First-principles data

Q: What does LAK on r2SCAN geometries give for a Ga atom (bonded to 4 O at 1.82 to 1.94 Å) in amorphous oxide of Ga and Zn in the atomic ratio 5:1 (sample 6, generated by quenching, no defect introduced) (remark: such values missed their lab check; a learned potential made the glass)?
A: The nuclear quadrupole coupling constant C_Q of ⁷¹Ga is -23.8 MHz.

Task: estimate the r2SCAN with semicore states result for a Ga atom (bonded to 4 O at 1.81 to 1.95 Å) in amorphous oxide of In and Ga in the atomic ratio 1:5 (sample 8, generated by quenching, no defect introduced) (remark: such values missed their lab check; a learned potential made the glass).
Answer: nuclear quadrupole coupling constant C_Q of ⁷¹Ga 21.2 MHz